Within r2SCAN, As4Cu2SiSn in I-4, #82 is found to have an electrons per atom (filled shells, As 4s) of 1.7, a band centre from the Fermi level (filled shells, As 4s) of -11.02 eV, an electrons per atom (filled shells, As 4p) of 3.7 and a band centre from the Fermi level (filled shells, As 4p) of -3.18 eV. Within r2SCAN, PdSbTb in P63/mmc, #194 is found to have a states at Fermi level with spin-orbit coupling of 0.30 per eV per atom. Within r2SCAN, BaGe2Ru2Sr in P4mm, #99 is found to have a mean Bader basin volume (Ba) of 32.4 Å³, a mean Bader basin volume (Sr) of 23.7 Å³, a mean Bader basin volume (Ru) of 19.9 Å³ and a mean Bader basin volume (Ge) of 27.3 Å³. IrRuSi2Yb in I-4m2, #119 was studied in r2SCAN, where its states at the Fermi level per eV per atom of its element (Yb 5d) equals 0.34, its states at the Fermi level per eV per atom of its element (Yb 4f) equals 2.51, its states at the Fermi level per eV per atom of its element (Ru 4d) equals 0.46, its states at the Fermi level per eV per atom of its element (Ir 5d) equals 0.24 and its states at the Fermi level per eV per atom of its element (Si 3p) equals 0.16.